First-principles data

We ran r2SCAN+rVV10 on In3CuSb2Te2 (#8) and found that its volumetric mass density is 5.81 g/cc, its energy above the convex hull of competing phases is 34 meV atom⁻¹ and its atomisation energy per atom is 3.07 eV/atom.
We ran hybrid DFT (HSE06) on AlIn4As3Se3 (#25) and found that its calculated electronic band gap is 1.06 eV.
We ran DFT (r2SCAN) on a neutral vacant O site in neodymium manganese vanadium oxide NdMn3V4O12 (#204) (remark: 4f moments left out) and found that its vacancy-induced change in total magnetic moment is 0.00 μB.
We ran r2SCAN+rVV10 on ZrV2C (Cmmm) (remark: the magnetic order is undecided) and found that its net magnetization is 0.00 μB per atom.
We ran DFT (r2SCAN) on a (3 2 1) slab of titanium aluminum antimonide Ti6AlSb (#200) and found that its γ_surf is 1.79 J m-2.
When the potassium samarium telluride KSmTe2 (#166) is calculated with r2SCAN+rVV10, the volume is 36.0 Å³/atom.
When the Ca-Mg-Bi compound CaMgBi (#139) is calculated with r2SCAN+rVV10, the particle elongation (Gibbs–Wulff construction) is 1, the equilibrium morphology flatness is 1.337, the fraction of the Wulff shape covered by the predominant {hkl} family is 33 %, the weighted surface energy γ̄ (Wulff shape) is 0.68 J m-2, the nanoparticle formation energy (size 5 nm) is -0.568 eV/atom and the Wadell sphericity of the Wulff polyhedron is 0.90.
We ran r2SCAN+rVV10 on the (001) surface of Sr3ZnON2 (P4/mmm) (remark: may be polar) and found that its γ_surf is 0.88 J m-2.
We ran r2SCAN+rVV10 on the vanadium telluride V5Te8 (#12) and found that its particle elongation (Gibbs–Wulff construction) is 1.43, its equilibrium morphology flatness is 2.08, its fraction of the Wulff shape covered by the predominant {hkl} family is 55 %, its weighted surface energy γ̄ (Wulff shape) is 0.33 J m-2 and its nanoparticle formation energy (size 5 nm) is -0.340 eV/atom.
We ran DFT (r2SCAN) on a (1 0 0) slab of hafnium zirconium oxide Hf2Zr2O (#12) and found that its γ_surf is 1.60 J m-2.
We ran DFT (r2SCAN) on MgCu2-type W2Zr and found that its volumetric mass density is 13.72 g/cc, its energy above the convex hull of competing phases is -135 meV atom⁻¹, its atomisation energy per atom is 7.34 eV/atom and its DOS at the Fermi level is 0.39 per eV per atom. When it is measured, the density is 14.31 g/cm³ (Cu2Mg type).
When pyrochlore yttrium digermanate is calculated with a search for hops corrected in HSE06 (with a learned potential, which alone relaxed some or all structures), the E_m (Cu_i, lowest-barrier path, HSE06) is 1.962 eV.